Relaxed structures from a DFT study of an ordered monolayer of the sulfonic acid C4H10O3S (R-SO3H → RSO3* + ½ H2, R = butyl) on bare NiAl(110)

They can include metastable forms, forms that only their symmetry keeps from distorting, and reference structures, such as a clean host or a free molecule. Many lattices were held, and may come from another functional. Learned potentials proposed many of the starting structures, and made any amorphous part.

A slab (8 Al, 4 C, 9 H, 8 Ni, 3 O and 1 S atoms), relaxed in rev-vdW-DF2 with the first 8 atoms held:
33
Lattice="-2.8575 4.0411 0 -2.8575 -4.0411 0 0 0 36" pbc="T T F"
Ni -2.857 -2.02 1
Al -4.286 0 1
Al -1.429 0 1
Ni -2.857 2.021 1
Al -1.429 -2.021 3.021
Ni -2.857 0 3.021
Ni 0 0 3.021
Al -1.429 2.021 3.021
Ni -2.859 -2.019 5.044
Al -4.286 0.002 5.013
Al -1.429 0.001 5.021
Ni -2.856 2.022 5.115
Ni -2.849 -4.02 6.894
Ni -2.867 -0.006 6.896
Al -4.274 -2.015 7.388
Al -1.443 -2.005 7.369
O -4.098 2.037 9.277
O -1.63 1.985 9.303
S -2.877 1.815 10.134
H -5.475 0.019 10.727
O -2.908 0.561 10.846
C -2.887 3.159 11.304
H -1.082 -0.788 11.617
H -3.773 -1.301 12.073
C -4.793 -1.151 12.465
H -4.59 0.952 12.924
H -2.234 1.959 12.977
C -4.786 0.009 13.465
H -2.932 -3.929 13.92
H -2.725 -0.253 14.112
C -3.734 -0.192 14.554
H -3.909 -1.129 15.109
H -3.735 0.635 15.281

A slab (8 Al, 4 C, 9 H, 8 Ni, 3 O and 1 S atoms), relaxed in rev-vdW-DF2 with the first 8 atoms held:
33
Lattice="-2.8575 4.0411 0 -2.8575 -4.0411 0 0 0 36" pbc="T T F"
Ni -2.857 -2.02 1
Al -4.286 0 1
Al -1.429 0 1
Ni -2.857 2.021 1
Al -1.429 -2.021 3.021
Ni -2.857 0 3.021
Ni 0 0 3.021
Al -1.429 2.021 3.021
Al -4.287 0.002 5.012
Al -1.429 0.001 5.023
Ni -2.856 2.021 5.043
Ni -2.859 -2.019 5.116
Ni -5.704 -0.006 6.896
Ni -2.869 0.02 6.895
Al -4.273 2.037 7.375
Al -1.443 2.025 7.386
O -4.09 -2.06 9.301
O -1.623 -2.002 9.286
S -2.845 -2.273 10.126
O -2.815 -3.561 10.772
H -3.047 -0.053 10.778
C -2.85 -0.975 11.35
H -1.814 -0.935 11.724
H -1.976 2.494 11.999
C -3.883 -1.216 12.455
H -4.105 -0.232 12.902
H -3.214 -3.165 13.117
C -3.453 -2.184 13.558
H -2.522 -1.813 14.028
H -2.62 1.324 14.166
C -1.684 1.696 14.619
H -1.914 2.658 15.107
H -1.386 0.984 15.404

A slab (8 Al, 4 C, 9 H, 8 Ni, 3 O and 1 S atoms), relaxed in rev-vdW-DF2 with the first 8 atoms held:
33
Lattice="-2.8575 4.0411 0 -2.8575 -4.0411 0 0 0 36" pbc="T T F"
Ni -2.857 -2.02 1
Al -4.286 0 1
Al -1.429 0 1
Ni -2.857 2.021 1
Al -1.429 -2.021 3.021
Ni -2.857 0 3.021
Ni 0 0 3.021
Al -1.429 2.021 3.021
Ni -2.858 -2.019 5.048
Al -4.287 0 5.022
Al -1.429 0 5.012
Ni -2.857 2.021 5.114
Ni -2.851 -0.016 6.895
Ni -0.011 0.012 6.897
Al -4.277 -2.02 7.393
Al -1.443 -2.031 7.363
O -4.106 2.007 9.268
O -1.638 2.067 9.309
S -2.89 2.21 10.139
H -2.617 -0.038 10.643
O -2.929 3.45 10.874
C -2.908 0.827 11.262
H -3.968 0.704 11.539
H -1.023 1.44 12.147
C -1.994 1.024 12.473
H -1.763 0.016 12.856
H -2.792 2.885 13.244
C -2.584 1.866 13.605
H -3.556 1.432 13.912
H -3.53 -1.665 14.525
C -1.641 1.927 14.807
H -1.434 0.918 15.203
H -2.064 2.529 15.625

A slab (20 Al, 8 C, 18 H, 20 Ni, 6 O and 2 S atoms), relaxed in rev-vdW-DF2 with the first 20 atoms held:
74
Lattice="-8.5724 8.0821 0 -2.8575 -4.0411 0 0 0 36" pbc="T T F"
Ni -2.857 -2.02 1
Al -4.286 0 1
Al -1.429 0 1
Ni -8.572 2.021 1
Ni -5.715 2.021 1
Ni -2.858 2.021 1
Al -10.001 4.041 1
Al -7.144 4.041 1
Al -4.286 4.041 1
Ni -8.572 6.062 1
Al -4.286 -2.021 3.021
Al -1.429 -2.021 3.021
Ni -5.715 0 3.021
Ni -2.857 0 3.021
Ni 0 0 3.021
Al -7.144 2.021 3.021
Al -4.286 2.021 3.021
Ni -8.572 4.041 3.021
Ni -5.715 4.041 3.021
Al -7.144 6.062 3.021
Ni -2.843 -2.017 5.029
Al -7.144 0.006 5.05
Al -4.28 0 5.026
Al -1.436 0.007 5.02
Ni -8.572 2.022 5.032
Ni -2.873 2.022 5.03
Al -9.999 4.04 5.048
Al -7.145 4.043 5.014
Ni -5.719 2.023 5.139
Ni -8.567 6.064 5.136
Ni -5.683 0.011 6.914
Ni -2.852 0.011 6.935
Ni -0.035 0.008 6.908
Ni -8.534 4.026 6.917
Ni -5.757 4.07 6.913
Al -4.285 -2.008 7.171
Al -1.466 -2.033 7.343
Al -7.159 2.013 7.421
Al -4.247 2.055 7.363
Al -7.134 6.089 7.424
O -9.867 5.958 9.237
O -6.887 1.892 9.319
O -4.426 2.07 9.251
O -7.411 6.12 9.343
H -3.15 -3.659 9.789
S -5.62 1.84 10.148
S -8.684 6.185 10.153
H -5.904 4.123 10.554
C -0.267 -0.221 10.714
O -5.512 0.632 10.927
H -2.412 -0.303 11.027
H -4.662 -1.953 11.109
C -5.666 3.267 11.21
H -10.755 4.041 11.244
O -8.687 5.275 11.269
C -1.504 -0.007 11.581
H -4.627 3.378 11.561
H -7.686 3.073 11.948
C -1.619 1.464 12.001
H -3.513 -2.24 12.424
C -6.661 3.096 12.353
H -1.438 -0.65 12.477
H -3.695 1.3 12.65
H -6.595 5.205 12.838
H -6.479 2.133 12.86
C -2.731 1.679 13.028
H -5.703 -1.293 13.267
C -6.534 4.238 13.366
H -5.535 4.194 13.838
H -2.509 1.145 13.967
H -8.62 4.275 13.974
C -7.624 4.169 14.434
H -7.599 3.205 14.968
H -7.509 4.97 15.18

A slab (20 Al, 8 C, 18 H, 20 Ni, 6 O and 2 S atoms), relaxed in rev-vdW-DF2 with the first 20 atoms held:
74
Lattice="-8.5724 8.0821 0 -2.8575 -4.0411 0 0 0 36" pbc="T T F"
Ni -2.857 -2.02 1
Al -4.286 0 1
Al -1.429 0 1
Ni -8.572 2.021 1
Ni -5.715 2.021 1
Ni -2.858 2.021 1
Al -10.001 4.041 1
Al -7.144 4.041 1
Al -4.286 4.041 1
Ni -8.572 6.062 1
Al -4.286 -2.021 3.021
Al -1.429 -2.021 3.021
Ni -5.715 0 3.021
Ni -2.857 0 3.021
Ni 0 0 3.021
Al -7.144 2.021 3.021
Al -4.286 2.021 3.021
Ni -8.572 4.041 3.021
Ni -5.715 4.041 3.021
Al -7.144 6.062 3.021
Al -4.305 -0.011 5.003
Ni -8.559 2.025 5.026
Ni -2.891 2.006 5.003
Al -7.128 4.046 5.009
Al -4.289 4.038 5.037
Ni -2.849 -2.031 5.073
Al -1.423 -0.001 5.055
Ni -5.724 2.018 5.126
Al -9.997 4.04 5.078
Ni -8.549 6.071 5.157
Ni -5.722 0.02 6.918
Ni -2.94 0.013 6.908
Ni -8.468 4.022 6.925
Ni -5.715 4.034 6.93
Ni -2.871 -4.012 7.003
Al -4.361 -1.988 7.114
Al -1.453 -2.027 7.228
Al -7.057 6.047 7.336
Al -4.261 2.046 7.429
Al -7.141 2.003 7.453
O -3.028 -3.779 9.125
O -9.846 6.157 9.181
O -6.9 1.827 9.377
O -4.434 1.985 9.354
O -7.412 6.286 9.451
S -8.706 6.987 9.685
S -5.652 1.854 10.225
H -5.81 4.182 10.38
O -5.579 0.744 11.145
C -5.743 3.381 11.136
H -2.501 -0.373 11.194
H -1.39 1 11.275
C -8.987 7.162 11.434
H -7.866 3.368 11.52
H -4.769 3.469 11.646
C -1.6 0.007 11.708
H -9.14 6.143 11.821
H -8.042 7.56 11.844
C -6.924 3.373 12.1
H -6.868 5.506 12.447
H -6.907 2.443 12.696
H -3.908 0.874 12.988
C -6.893 4.578 13.043
H -2.688 2.157 13.138
C -1.87 0.139 13.21
C -2.975 1.155 13.499
H -9.041 4.576 13.456
H -2.148 -0.849 13.623
H -5.951 4.563 13.621
H -0.938 0.439 13.727
C -8.082 4.587 14.003
H -3.178 1.227 14.579
H -8.071 3.697 14.653
H -8.079 5.477 14.652

A slab (20 Al, 8 C, 18 H, 20 Ni, 6 O and 2 S atoms), relaxed in rev-vdW-DF2 with the first 20 atoms held:
74
Lattice="2.8575 8.0821 0 -5.7149 4.0411 0 0 0 36" pbc="T T F"
Ni -2.857 2.021 1
Ni 0 2.021 1
Al -4.286 4.041 1
Al -1.429 4.041 1
Al 1.429 4.041 1
Ni -2.857 6.062 1
Ni 0 6.062 1
Al -1.429 8.082 1
Al 1.429 8.082 1
Ni -2.858 10.103 1
Ni 0 0 3.021
Al -1.429 2.021 3.021
Ni -2.857 4.041 3.021
Ni 0 4.041 3.021
Al -4.286 6.062 3.021
Al -1.429 6.062 3.021
Al 1.429 6.062 3.021
Ni -2.857 8.082 3.021
Ni 0 8.082 3.021
Al -1.429 10.103 3.021
Al -4.291 4.035 4.992
Al -1.43 4.039 5.037
Al -4.277 8.081 4.996
Ni -2.869 10.098 4.995
Ni 0.011 2.016 5.098
Ni -2.864 6.056 5.05
Al -1.415 8.076 5.054
Al 1.411 8.078 5.064
Ni 0.01 10.092 5.075
Ni 0.003 6.069 5.152
Ni -2.92 4.026 6.905
Ni 0.07 4.046 6.883
Ni -5.685 4.055 6.898
Ni -2.894 8.052 6.909
Ni -0.011 8.101 7.018
Al -1.479 10.116 7.141
Al -1.422 2.078 7.289
Al -1.49 5.98 7.286
Al 1.515 6.035 7.347
Al -4.267 6.052 7.435
O -1.223 2.22 9.193
O -0.158 8.247 9.207
O -1.238 6.038 9.269
O 1.207 6.184 9.337
O -4.502 5.971 9.389
S -0.069 6.874 9.713
S -0.097 1.87 10.123
H 0.465 4.041 10.728
O -0.289 0.639 10.854
H -1.989 4.135 10.872
C -0.066 3.241 11.27
C -0.123 6.956 11.488
H -1.733 8.401 11.545
H -2.624 1.87 11.589
H -2.265 6.713 11.631
C -1.46 3.68 11.727
H 0.695 7.652 11.738
H 0.143 5.953 11.855
C -1.492 7.417 11.985
H 0.564 2.892 12.104
H -4.201 3.728 12.204
C -2.34 2.602 12.363
H -1.308 4.484 12.472
C -3.6 3.217 12.972
H -1.765 2.052 13.131
H -1.383 10.535 13.44
C -1.517 7.506 13.514
H -3.242 8.84 13.598
H -3.343 3.954 13.754
H -3.64 7.116 13.813
H -0.762 8.238 13.849
H -1.216 6.533 13.945
C -2.896 7.894 14.048
H -2.883 8.024 15.14
